Computed values

| Compound | Case | Method | Remark | Energy of the substituent in layer 4 relative to layer 8 (negative if favourable) [eV] |
|---|---|---|---|---|
| clean GaAs(001)-c(4×4)β surface | neutral O atom on As's site, 1.28 nm² cell | RPBE//r2SCAN+rVV10 | r2SCAN+rVV10 missed its lab check; includes a rearrangement of the surface | -0.66 |